Simulation summary

[HSE06] Cd3S2Se [No. 71], neutral selenium antisite on the sulfur site (Se(S)), 30-atom cell: theoretical widest gap near the Fermi level = 0.669 eV, theoretical gap between filled and empty levels = 0.669 eV
[PBEsol] Pd2BiTe3 [No. 164], tellurium-site iodine (I(Te)), 1 in 18: density of states within about 0.4 eV of the Fermi level = 0.490 states/eV per atom